According to RPBE on rescaled r²SCAN geometries, Br migration by the interstitial mechanism in Ni2Si (Pnma) (at rest Br takes a site of Si and pushes that atom out) (remark: not checked against measurements; the whole cell distorts with the interstitial, so it may depend much on the cell's size; the small cell strains the interstitial, raising its energy; the small cell strains the saddle, raising its energy; the whole cell distorts at a saddle, so it may depend much on the cell's size; an unconverged hop may be higher; a lower path may have been missed) has a classical migration barrier in the [010] direction (no zero-point correction) of 0.76 eV and a ZPE-corrected migration barrier in the [010] direction (ZPE from r2SCAN) of 0.76 eV.